Relaxed structures from a DFT study of Zr on La's site next to a vacancy of O in La2O3 (P-3m1); on the O site with 6 La at 2.73 Å

They can include metastable forms, forms that only their symmetry keeps from distorting, and reference structures, such as a clean host or a free molecule. Many lattices were held, and may come from another functional. Learned potentials proposed many of the starting structures, and made any amorphous part.

A supercell with the defect (47 La, 71 O and 1 Zr atoms, charge +1), relaxed in r2SCAN:
119
Lattice="0 13.6321 0 11.8057 -6.816 0 0 -6.816 -12.254" pbc="T T T"
O 7.863 -6.829 -12.22
O 9.81 -3.406 -12.245
O 3.941 -0.019 -12.247
O 7.833 -0.041 -12.21
O 1.969 -3.238 -12.133
La 9.865 -7.949 -10.757
La 7.839 -4.597 -10.758
La 0.097 -4.512 -10.795
La 11.782 -4.52 -10.771
La 7.908 2.222 -10.769
La 3.954 2.31 -10.756
La 5.989 -7.997 -10.716
La 3.906 -4.477 -10.717
La 9.72 -1.2 -10.745
La 1.97 -1.111 -10.739
La 5.867 -1.105 -10.736
La 1.953 5.715 -10.742
O 11.769 -2.215 -10.16
O 9.917 1.089 -10.2
O 7.928 -9.145 -10.11
O 5.848 -5.709 -10.101
O 9.839 -5.677 -10.111
O 0.001 -2.26 -10.071
O 7.8 -2.316 -10.091
O 1.965 1.203 -10.118
O 5.91 1.16 -10.086
O 3.945 4.596 -10.102
O 2.001 -5.676 -10.011
O 3.937 -2.241 -10.023
O 5.96 -7.976 -8.285
O 9.839 -7.942 -8.315
O 7.852 -4.577 -8.32
O 0.008 -4.544 -8.315
O 11.791 -4.504 -8.331
O 9.775 -1.157 -8.327
O 1.965 -1.103 -8.27
O 5.895 -1.106 -8.264
O 7.919 2.233 -8.331
O 3.947 2.299 -8.306
O 1.953 5.656 -8.256
O 3.94 -4.527 -8.23
La 11.799 -9.091 -7.651
La 11.764 -2.247 -7.662
La 9.88 1.118 -7.677
La 1.96 1.175 -7.68
La 5.899 -5.695 -7.639
La 9.835 -5.681 -7.649
La 3.932 -2.254 -7.616
La 7.824 -2.311 -7.622
La 5.924 1.165 -7.635
La 7.921 4.509 -7.628
La 3.957 4.563 -7.649
La 1.959 7.952 -7.618
O 11.743 -0.015 -6.168
O 7.947 -6.81 -6.083
O 11.784 -6.781 -6.118
O 1.925 -3.391 -6.123
O 5.952 -3.416 -6.129
O 9.825 -3.419 -6.128
O 3.896 0.041 -6.079
O 7.838 0.011 -6.061
O 1.958 3.335 -6.077
O 5.959 3.393 -6.136
O 9.852 3.419 -6.134
O 3.964 6.76 -6.113
La 1.976 -1.161 -4.7
La 0.012 2.285 -4.66
La 9.85 -7.918 -4.589
La 3.948 -4.583 -4.64
La 7.884 -4.557 -4.596
La 5.912 -1.12 -4.605
La 9.823 -1.127 -4.608
La 3.868 2.221 -4.622
La 7.862 2.265 -4.606
La 11.794 2.287 -4.616
La 5.908 5.641 -4.602
La 1.977 5.651 -4.62
O 3.935 -2.309 -3.999
O 11.798 -2.276 -3.954
O 1.955 7.935 -4
O 5.919 7.924 -3.961
O 9.888 -5.644 -3.888
O 7.86 -2.279 -3.931
O 1.91 1.074 -3.904
O 9.837 1.145 -3.941
O 5.853 1.176 -3.921
O 3.937 4.469 -3.936
O 7.905 4.55 -3.926
O 0.02 11.379 -3.926
O 5.884 -1.119 -2.162
O 9.836 -1.132 -2.16
O 2.03 -0.995 -2.232
O 0.22 2.225 -2.152
O 5.884 5.642 -2.165
O 1.982 5.682 -2.2
O 3.94 9.043 -2.205
O 0.006 9.111 -2.163
O 7.897 -4.566 -2.131
O 3.647 2.098 -2.087
O 7.847 2.263 -2.149
O 9.877 5.713 -2.085
Zr 1.87 0.993 -1.75
La 3.945 -2.334 -1.565
La 9.916 -5.628 -1.501
La 7.867 -2.27 -1.509
La 9.834 1.141 -1.51
La 5.849 1.172 -1.526
La 3.897 4.487 -1.497
La 7.876 4.544 -1.504
La 0.022 4.551 -1.51
La 1.964 7.939 -1.526
La 5.91 7.917 -1.516
La 0.055 11.379 -1.517
O 0.42 0.189 -0.266
O 9.935 -3.433 -0.08
O 5.794 3.364 -0.056
O 1.983 10.289 -0.088
O 0.012 6.816 -0.025
O 5.887 10.212 -0.023
